Y2MgPtO6 (P21/c) by r2SCAN + SOC -> valence-band spin splitting 0.00 meV, valence-band linear Rashba/Dresselhaus spin-splitting coefficient 0.00 eV Å, spin splitting Δ<sub>CB</sub> 0.00 meV, SOC-induced spin-splitting parameter α (conduction band) 0.00 eV Å
monoclinic KEu<sub>2</sub>MoO<sub>6</sub> (C2/m) by r²SCAN -> magnetic moment 1.30 μ_B/atom
tetragonal CaRhPN (P4/nmm) by r²SCAN -> abs. cross section per particle volume (small sphere in water, 400–700 nm) 9.8 μm²/μm³, abs. cross section per particle volume (small sphere in water, 700–1350 nm) 11 μm²/μm³
monoclinic Ti<sub>2</sub>GaSi (P2<sub>1</sub>/m) by r²SCAN -> ⟨ε<sub>2</sub>^inter⟩ (800–2500 nm) 28
cubic V<sub>2</sub>WCr (F-43m) by r²SCAN -> minimum V–Cr interatomic distance 2.59 Å, nearest-neighbour spacing d(V–V) 2.59 Å, minimum V–W interatomic distance 2.59 Å
orthorhombic Ca<sub>5</sub>CrN<sub>5</sub> (Pbcm) by r²SCAN -> magnetic moment 0.00 μ_B/atom
cubic V<sub>6</sub>CrRu (Pm-3) by r²SCAN -> vanadium 3d density of states at the Fermi energy per eV per vanadium atom 0.81, chromium 3d density of states at the Fermi energy per eV per chromium atom 0.86, ruthenium 4d density of states at the Fermi energy per eV per ruthenium atom 0.30
tetragonal VCoPt<sub>14</sub> (P4/mmm) by r²SCAN -> plasma frequency ω<sub>p</sub> 4.76 eV, rms Fermi velocity ⟨v_F²⟩^(1/2) 3.25 ×10⁵ m/s, product of resistivity and mean free path 8.07 ×10⁻¹⁶ Ω m², ω<sub>p</sub>,min 3.99 eV, max. plasma freq. 5.10 eV, ρ × λ (best axis) 7.30 ×10⁻¹⁶ Ω m²
Zr2CoSb (P21/m) by r²SCAN -> minimum Co–Sb interatomic distance 2.63 Å, minimum Zr–Co interatomic distance 2.65 Å
tetragonal SrLa<sub>2</sub>MgCo (P4/mmm) by r²SCAN -> interband ε<sub>2</sub> at 0.5 eV 54, interband ε<sub>2</sub> at 0.75 eV 40, interband ε<sub>2</sub> at 1 eV 32, interband ε<sub>2</sub> at 1.25 eV 27, interband ε<sub>2</sub> at 1.5 eV 24, interband ε<sub>2</sub> at 2 eV 15
rhombohedral La<sub>2</sub>CuFeO<sub>6</sub> (R-3) by r2SCAN+U -> saturation magnetisation μ_0M_s 0.30 T
rhombohedral Y<sub>2</sub>InSe (R-3m) by r2SCAN+rVV10 -> real permittivity ε′ at 633 nm -3.4, imaginary part of the dielectric function at 633 nm 16